gaseous TiCl3, name: titanium trichloride / G0W0@ωB97X-D3(BJ)//ωB97X-D3(BJ) (remark: not checked against measurements) / binding energy of occupied level 1 (counted from the highest, with levels of like energy grouped): 9.7 eV / binding energy of occupied level 2 (counted from the highest, with levels of like energy grouped): 12.0 eV / binding energy of occupied level 3 (counted from the highest, with levels of like energy grouped): 12.6 eV / binding energy of occupied level 4 (counted from the highest, with levels of like energy grouped): 12.6 eV / binding energy of occupied level 5 (counted from the highest, with levels of like energy grouped): 13.4 eV / binding energy of occupied level 6 (counted from the highest, with levels of like energy grouped): 13.9 eV
gaseous Mo(O2CH), name: (formato)molybdenum / G0W0@ωB97X-D3(BJ)//ωB97X-D3(BJ) (remark: not checked against measurements) / binding energy of occupied level 1 (counted from the highest, with levels of like energy grouped): 7.6 eV / binding energy of occupied level 2 (counted from the highest, with levels of like energy grouped): 8.7 eV / binding energy of occupied level 3 (counted from the highest, with levels of like energy grouped): 8.9 eV / binding energy of occupied level 4 (counted from the highest, with levels of like energy grouped): 10.6 eV / binding energy of occupied level 5 (counted from the highest, with levels of like energy grouped): 11.0 eV / binding energy of occupied level 6 (counted from the highest, with levels of like energy grouped): 11.4 eV
gaseous AlFBr, name: bromofluoroaluminium / G0W0@ωB97X-D3(BJ)//ωB97X-D3(BJ) (remark: not checked against measurements) / binding energy of occupied level 1 (counted from the highest, with levels of like energy grouped): 9.2 eV / binding energy of occupied level 2 (counted from the highest, with levels of like energy grouped): 11.4 eV / binding energy of occupied level 3 (counted from the highest, with levels of like energy grouped): 13.1 eV / binding energy of occupied level 4 (counted from the highest, with levels of like energy grouped): 13.7 eV / binding energy of occupied level 5 (counted from the highest, with levels of like energy grouped): 15.3 eV / binding energy of occupied level 6 (counted from the highest, with levels of like energy grouped): 16.8 eV
gaseous Sn(OEt)4, name: tetraethoxotin / G0W0@ωB97X-D3(BJ)//ωB97X-D3(BJ) / binding energy of occupied level 1 (counted from the highest, with levels of like energy grouped): 10.2 eV
gaseous Nb(NEt2)3, name: tris(diethylamido)niobium / G0W0@ωB97X-D3(BJ)//ωB97X-D3(BJ) (remark: not checked against measurements) / binding energy of occupied level 1 (counted from the highest, with levels of like energy grouped): 5.6 eV / binding energy of occupied level 2 (counted from the highest, with levels of like energy grouped): 5.9 eV / binding energy of occupied level 3 (counted from the highest, with levels of like energy grouped): 7.4 eV / binding energy of occupied level 4 (counted from the highest, with levels of like energy grouped): 8.1 eV / binding energy of occupied level 5 (counted from the highest, with levels of like energy grouped): 8.4 eV / binding energy of occupied level 6 (counted from the highest, with levels of like energy grouped): 10.2 eV
gaseous Zr(O)H2, name: dihydridooxozirconium / G0W0@ωB97X-D3(BJ)//ωB97X-D3(BJ) (remark: not checked against measurements) / binding energy of occupied level 1 (counted from the highest, with levels of like energy grouped): 10.2 eV / binding energy of occupied level 2 (counted from the highest, with levels of like energy grouped): 10.8 eV / binding energy of occupied level 3 (counted from the highest, with levels of like energy grouped): 11.7 eV / binding energy of occupied level 4 (counted from the highest, with levels of like energy grouped): 11.9 eV / binding energy of occupied level 5 (counted from the highest, with levels of like energy grouped): 26.2 eV / binding energy of occupied level 6 (counted from the highest, with levels of like energy grouped): 37.6 eV
gaseous BMe(OMe)2, name: dimethoxy(methyl)borane / G0W0@ωB97X-D3(BJ)//ωB97X-D3(BJ) / binding energy of occupied level 1 (counted from the highest, with levels of like energy grouped): 10.8 eV / binding energy of occupied level 2 (counted from the highest, with levels of like energy grouped): 11.3 eV / binding energy of occupied level 3 (counted from the highest, with levels of like energy grouped): 12.0 eV / binding energy of occupied level 4 (counted from the highest, with levels of like energy grouped): 12.0 eV / binding energy of occupied level 5 (counted from the highest, with levels of like energy grouped): 13.2 eV / binding energy of occupied level 6 (counted from the highest, with levels of like energy grouped): 13.9 eV
gaseous HfCl3(OtBu), name: (tert-butoxo)trichlorohafnium / G0W0@ωB97X-D3(BJ)//ωB97X-D3(BJ) (remark: not checked against measurements) / binding energy of occupied level 1 (counted from the highest, with levels of like energy grouped): 11.2 eV / binding energy of occupied level 2 (counted from the highest, with levels of like energy grouped): 11.6 eV / binding energy of occupied level 3 (counted from the highest, with levels of like energy grouped): 12.0 eV / binding energy of occupied level 4 (counted from the highest, with levels of like energy grouped): 12.4 eV / binding energy of occupied level 5 (counted from the highest, with levels of like energy grouped): 12.9 eV / binding energy of occupied level 6 (counted from the highest, with levels of like energy grouped): 13.3 eV
gaseous Ga(NH2), name: amidogallium / G0W0@ωB97X-D3(BJ)//ωB97X-D3(BJ) / binding energy of occupied level 1 (counted from the highest, with levels of like energy grouped): 9.0 eV
gaseous AlMe3(PMe3), name: trimethyl(trimethylphosphine)aluminium / G0W0@ωB97X-D3(BJ)//ωB97X-D3(BJ) / binding energy of occupied level 1 (counted from the highest, with levels of like energy grouped): 9.1 eV
gaseous RuCl2(CO)2, name: dicarbonyldichlororuthenium / G0W0@ωB97X-D3(BJ)//ωB97X-D3(BJ) (remark: not checked against measurements) / binding energy of occupied level 1 (counted from the highest, with levels of like energy grouped): 9.7 eV / binding energy of occupied level 2 (counted from the highest, with levels of like energy grouped): 11.5 eV / binding energy of occupied level 3 (counted from the highest, with levels of like energy grouped): 11.6 eV / binding energy of occupied level 4 (counted from the highest, with levels of like energy grouped): 12.1 eV / binding energy of occupied level 5 (counted from the highest, with levels of like energy grouped): 12.7 eV / binding energy of occupied level 6 (counted from the highest, with levels of like energy grouped): 13.1 eV
gaseous PdMe2(PMe3), name: dimethyl(trimethylphosphine)palladium / G0W0@ωB97X-D3(BJ)//ωB97X-D3(BJ) (remark: not checked against measurements) / binding energy of occupied level 1 (counted from the highest, with levels of like energy grouped): 7.5 eV / binding energy of occupied level 2 (counted from the highest, with levels of like energy grouped): 8.4 eV / binding energy of occupied level 3 (counted from the highest, with levels of like energy grouped): 8.6 eV / binding energy of occupied level 4 (counted from the highest, with levels of like energy grouped): 8.9 eV / binding energy of occupied level 5 (counted from the highest, with levels of like energy grouped): 10.5 eV / binding energy of occupied level 6 (counted from the highest, with levels of like energy grouped): 11.5 eV
gaseous YS, name: yttrium monosulfide / G0W0@ωB97X-D3(BJ)//ωB97X-D3(BJ) (remark: not checked against measurements) / binding energy of occupied level 1 (counted from the highest, with levels of like energy grouped): 6.6 eV / binding energy of occupied level 2 (counted from the highest, with levels of like energy grouped): 8.4 eV / binding energy of occupied level 3 (counted from the highest, with levels of like energy grouped): 8.7 eV / binding energy of occupied level 4 (counted from the highest, with levels of like energy grouped): 18.2 eV / binding energy of occupied level 5 (counted from the highest, with levels of like energy grouped): 32.5 eV / binding energy of occupied level 6 (counted from the highest, with levels of like energy grouped): 33.1 eV
gaseous Mo(tBu)F5, name: (tert-butyl)pentafluoromolybdenum / G0W0@ωB97X-D3(BJ)//ωB97X-D3(BJ) (remark: not checked against measurements) / binding energy of occupied level 1 (counted from the highest, with levels of like energy grouped): 10.5 eV / binding energy of occupied level 2 (counted from the highest, with levels of like energy grouped): 12.9 eV / binding energy of occupied level 3 (counted from the highest, with levels of like energy grouped): 13.7 eV / binding energy of occupied level 4 (counted from the highest, with levels of like energy grouped): 13.7 eV / binding energy of occupied level 5 (counted from the highest, with levels of like energy grouped): 14.0 eV / binding energy of occupied level 6 (counted from the highest, with levels of like energy grouped): 14.2 eV
gaseous SnMe2Et, name: ethyldimethyltin / G0W0@ωB97X-D3(BJ)//ωB97X-D3(BJ) (remark: not checked against measurements) / binding energy of occupied level 1 (counted from the highest, with levels of like energy grouped): 7.4 eV / binding energy of occupied level 2 (counted from the highest, with levels of like energy grouped): 9.4 eV / binding energy of occupied level 3 (counted from the highest, with levels of like energy grouped): 9.8 eV / binding energy of occupied level 4 (counted from the highest, with levels of like energy grouped): 10.2 eV / binding energy of occupied level 5 (counted from the highest, with levels of like energy grouped): 12.6 eV / binding energy of occupied level 6 (counted from the highest, with levels of like energy grouped): 13.0 eV
gaseous BH(NHMe)2, name: bis(methylamino)borane / G0W0@ωB97X-D3(BJ)//ωB97X-D3(BJ) / binding energy of occupied level 1 (counted from the highest, with levels of like energy grouped): 8.7 eV / binding energy of occupied level 2 (counted from the highest, with levels of like energy grouped): 10.6 eV / binding energy of occupied level 3 (counted from the highest, with levels of like energy grouped): 12.2 eV / binding energy of occupied level 4 (counted from the highest, with levels of like energy grouped): 13.0 eV / binding energy of occupied level 5 (counted from the highest, with levels of like energy grouped): 13.8 eV / binding energy of occupied level 6 (counted from the highest, with levels of like energy grouped): 14.6 eV